DFT results

Sn$_3$GeS$_3$Se$_5$ [P3m1, No. 156]
functional: DFT-HSE06
theoretical max. energy gap near E$_F$: 0.734 eV
theoretical E$_{LUMO}$ − E$_{HOMO}$: 0.734 eV

TiCo$_4$Ge$_6$(100) [I$\bar{4}$2m, No. 121], 9.1 Å film
functional: DFT-r2SCAN
electronic density of states near the Fermi level (within about 0.2 eV): 0.407 states/eV per atom
spin polarisation near the Fermi level: 8.87 %
largest single-site spin moment (m$_{max}$): 1.682 Bohr magnetons

Pd$_8$Au$_2$Te(110) [C2/m, No. 12], 7.8 Å film
functional: DFT-r2SCAN
E$_{surf}$: 1.46 J m-2

RbAuC2 [P4/mmm], (110) surface, 12.6 Å film
functional: DFT-PBEsol
E$_{surf}$: 0.13 J m-2

Cd2Hg3Te5 [Imm2]
functional: DFT-PBEsol
mean atomic volume: 34.4 Å3/atom

Ir(0001) [P6$_3$/mmc, No. 194], 11.1 Å film
functional: optPBE-vdW
remark: doubtful: it includes the strain energy of another functional's geometry
E$_{surf}$: 2.39 J m-2

CaAg$_3$In [I4mm, No. 107]
functional: r2SCAN+SOC
electronic density of states near the Fermi level (within about 0.2 eV): 0.397 states/eV per atom

MgLaNO(100) [Pca2$_1$, No. 29], 8.5 Å film
functional: r2SCAN+D3(BJ)-ATM
CBM depth below vacuum: 1.50 eV

KAuI4 [P21/c], neutral H interstitial, 24-atom cell, from the pure elements
functional: DFT-PBEsol
formation enthalpy: 0.47 eV

Ba$_2$TaNbO$_6$ [Fm$\bar{3}$m, No. 225]
functional: DFT (LDA)
mean atomic volume: 13.4 Å3/atom

La$_2$AgAs(001) [Cmcm, No. 63], 8.8 Å film
functional: DFT-HSE06
theoretical band gap: 0.00 eV

LiZrNiIn [F$\bar{4}$3m, No. 216], neutral In$_{Ni}$ defect, 32-atom cell
functional: DFT-r2SCAN
mean radial displacement of the defect's first coordination shell (positive outward): 0.162 angstrom
largest atomic shift in the host crystal: 0.197 angstrom

Hg$_3$Zn$_3$SeTe$_5$ [Pm, No. 6]
functional: DFT-r2SCAN
theoretical max. energy gap near E$_F$: 0.254 eV
theoretical E$_{LUMO}$ − E$_{HOMO}$: 0.254 eV

Hf$_3$Ti$_4$N$_7$ [R$\bar{3}$m, No. 166], H$_{N}$ defect (site 4 of 4), 4.76% H
functional: r2SCAN-L
electronic density of states near the Fermi level (within about 0.4 eV): 0.380 states/eV per atom

Zr$_8$OsRu [P$\bar{1}$, No. 2]
functional: DFT-PBEsol
electronic density of states near the Fermi level (within about 0.4 eV): 1.062 states/eV per atom
Voigt–Reuss–Hill shear modulus: 51.61 GPa
aggregate Young's modulus Y (VRH): 135.5 GPa
highest Γ-point phonon frequency of the simulation cell: 211.9 cm⁻¹
mixing energy relative to Zr$_4$Ru and Zr$_4$Os in the I4/m structure: -0.749 meV atom⁻¹
VRH Poisson's ratio: 0.313

W$_2$RuPt(100) [I4/mmm, No. 139], 5.8 Å film
functional: DFT (LDA)
theoretical band gap: 0.00 eV